Calculated properties

1. ordered Hf0.5Ti0.5O2, slab cut parallel to the (001) plane, thickness: approx. 7 Å, indexing: ordered cell, substitution: Te for outermost O: HSE06 hybrid DFT ionization energy 5.37 eV